{"compound": "N on O's site in amorphous InGaZnO4", "system": "at an O site originally bonded to Ga at 1.81 Å, Zn at 2.00 Å, In at 2.10 Å", "method": "HSE06 (relaxed in HSE06)", "remark": "a learned potential made the glass; not checked against measurements, and a related check on crystals missed; the RPA puts such levels lower in energy; one site in one model", "charge-state transition level (−1/+1) under the CBM [eV]": 0.76}